DFT results

c-Si, defect pair of a substitutional Zn dopant and Na at an interstitial site, charge 0, spin 1/2, about Cs symmetry, nucleus: Na with 1 Zn at 2.50 Å and 9 Si at 2.54 to 2.83 Å, part of the defect, 2.77 Å from the atom with the most spin / DD-PBE0 on HSE06 geometries (remark: probably depends on the cell's size) / sodium-23 electric quadrupole coupling constant eQV_zz/h: -1.39 MHz / local spin population from Voronoi analysis: 0.016 electrons